{"formula": "monoclinic ZnTiAs2S8", "sg": "C2, monoclinic", "case": "sheet, 2 monolayers", "xc": "r2SCAN+D3(BJ)", "mean distance to the closest neighbouring atom [Å]": 2.197, "thickness excluding van der Waals radii [Å]": 10.00, "average interlayer spacing [Å]": 6.136}
{"formula": "HfSn2", "sg": "P6222", "case": "(0001) surface, 5.1 Å film", "xc": "GGA-PBE", "mean distance to the closest neighbouring atom [Å]": 2.908, "vertical distance between the film's topmost and bottommost nuclei [Å]": 2.829, "smallest interatomic separation [Å]": 2.908}
{"formula": "monoclinic In4P2AsSb", "sg": "Cm, monoclinic", "case": "(010) facet, d_slab = 10.9 Å", "xc": "GGA-PBE", "mean distance to the closest neighbouring atom [Å]": 2.614, "vertical distance between the film's topmost and bottommost nuclei [Å]": 9.753, "smallest interatomic separation [Å]": 2.530}
{"formula": "orthorhombic intermetallic AuAg3", "sg": "Pmmn, orthorhombic", "case": "(001) facet, d_slab = 10.0 Å", "xc": "GGA-PBEsol", "mean distance to the closest neighbouring atom [Å]": 2.819, "vertical distance between the film's topmost and bottommost nuclei [Å]": 8.723, "smallest interatomic separation [Å]": 2.778}
{"formula": "Ta2W3", "sg": "Fmmm", "case": "(010) surface, 4.6 Å film", "xc": "GGA-PBEsol", "mean distance to the closest neighbouring atom [Å]": 2.635, "vertical distance between the film's topmost and bottommost nuclei [Å]": 2.281, "smallest interatomic separation [Å]": 2.552}
{"formula": "3R-tantalum carbosulfide", "case": "sheet, 1-layer slab", "xc": "PBE+D3(BJ)", "mean distance to the closest neighbouring atom [Å]": 2.329, "thickness excluding van der Waals radii [Å]": 5.627, "unit cell dimension a [Å]": 3.259}
{"formula": "AlCu", "sg": "P4/mmm", "case": "(110) surface, 9.8 Å film", "xc": "GGA-PBEsol", "mean distance to the closest neighbouring atom [Å]": 2.561, "vertical distance between the film's topmost and bottommost nuclei [Å]": 8.155, "smallest interatomic separation [Å]": 2.511}
{"formula": "tetragonal intermetallic Mo2Ga5", "sg": "P4/mbm, tetragonal", "case": "(100) facet, d_slab = 13.7 Å", "xc": "GGA-PBE", "mean distance to the closest neighbouring atom [Å]": 2.652, "vertical distance between the film's topmost and bottommost nuclei [Å]": 12.91, "smallest interatomic separation [Å]": 2.551}
{"formula": "rhombohedral VNiF (vanadium nickel fluoride)", "sg": "R3m, rhombohedral", "case": "(11-20) facet, d_slab = 3.9 Å", "xc": "GGA-PBE", "mean distance to the closest neighbouring atom [Å]": 2.125, "vertical distance between the film's topmost and bottommost nuclei [Å]": 3.055, "smallest interatomic separation [Å]": 1.974}
{"formula": "tetragonal GeSiO4", "sg": "P-42_1m, tetragonal", "case": "(100) facet, d_slab = 4.4 Å", "xc": "GGA-PBE", "mean distance to the closest neighbouring atom [Å]": 1.679, "vertical distance between the film's topmost and bottommost nuclei [Å]": 3.809, "smallest interatomic separation [Å]": 1.629}
{"formula": "MgZrN2", "sg": "R-3m", "case": "(11-20) surface, 8.0 Å film", "xc": "GGA-PBE", "mean distance to the closest neighbouring atom [Å]": 2.150, "vertical distance between the film's topmost and bottommost nuclei [Å]": 6.306, "smallest interatomic separation [Å]": 2.101}
{"formula": "monoclinic intermetallic W5Re2", "sg": "C2/m, monoclinic", "case": "(110) facet, d_slab = 8.6 Å", "xc": "GGA-PBEsol", "mean distance to the closest neighbouring atom [Å]": 2.603, "vertical distance between the film's topmost and bottommost nuclei [Å]": 7.687, "smallest interatomic separation [Å]": 2.521}
{"formula": "strontiofluorite (strontium fluoride)", "case": "(111) facet, d_slab = 10.0 Å", "xc": "GGA-PBEsol", "mean distance to the closest neighbouring atom [Å]": 2.473, "vertical distance between the film's topmost and bottommost nuclei [Å]": 8.229, "smallest interatomic separation [Å]": 2.469}
{"formula": "tetragonal intermetallic SrHfZn2", "sg": "P4/mmm, tetragonal", "case": "(110) facet, d_slab = 7.4 Å", "xc": "GGA-PBE", "mean distance to the closest neighbouring atom [Å]": 2.926, "vertical distance between the film's topmost and bottommost nuclei [Å]": 6.082, "smallest interatomic separation [Å]": 2.772}
{"formula": "rhombohedral Mg3ZnO4 (magnesium zinc oxide)", "sg": "R-3m, rhombohedral", "case": "(11-20) facet, d_slab = 4.5 Å", "xc": "GGA-PBEsol", "mean distance to the closest neighbouring atom [Å]": 2.033, "vertical distance between the film's topmost and bottommost nuclei [Å]": 2.932, "smallest interatomic separation [Å]": 1.981}
{"formula": "intermetallic HfPd2", "case": "(110) film, roughly 10 Å in thickness, outermost Pd sites occupied by Mg", "xc": "GGA-PBE", "mean distance to the closest neighbouring atom [Å]": 2.695, "thickness excluding van der Waals radii [Å]": 8.511, "separation between a replacement atom and the closest atom in the rest of the thin film [Å]": 2.976}